We ran r²SCAN on a Cr_Al center in InAlP2 in P-4m2, tetragonal and found that its distance from the Cr atom to its nearest neighbour, P (charge +1) is 2.32 Å, its displacement of the Cr atom from the lattice site (charge +1) is 0.01 Å, its distance from the Cr atom to its nearest neighbour, P (charge 0) is 2.37 Å, its displacement of the Cr atom from the lattice site (charge 0) is 0.13 Å, its distance from the Cr atom to its nearest neighbour, P (charge -1) is 2.42 Å and its displacement of the Cr atom from the lattice site (charge -1) is 0.02 Å.